Computed values

When the (101) surface of Nb2RuPtSn2 [I-42d] (ending in half a plane of Pt over NbSn and Ru, from the bulk band edges) is calculated with DFT-r2SCAN, the ionisation energy is 4.70 eV.
When a (0001) slab of magnesium hafnium oxide (MgHfO$_{3}$) [R$\bar{3}$] (terminated by Mg over 3 O, from the bulk band edges) is calculated with DFT-HSE06, the ionisation energy is 6.78 eV.
When a (210) slab of barium titanium phosphide (Ba$_{4}$TiP$_{4}$) [P$\bar{4}$3n] (terminated by BaP (out of Ba$_{5}$P) over 3 Ba (out of Ba$_{5}$P), BaP (out of Ba$_{2}$P), BaP$_{5}$, Ti, Ba$_{5}$P (out of Ba$_{5}$P$_{2}$) and Ba$_{2}$P$_{5}$, from the bulk band edges) is calculated with r2SCAN+rVV10, the ionisation energy is 3.17 eV.
When a Cs$_{2}$GeSe$_{4}$(110) slab [C2/m] (terminated by Cs over Se, from the bulk band edges) is calculated with DFT-HSE06, the ionisation energy is 4.78 eV.